Computed values

PET-OMAD-S (machine-learned potential) predicts that SiGeO4 (C2221) has an energy of mixing from SiO2 and GeO2 in the P41212 structure of 13.30 meV/atom.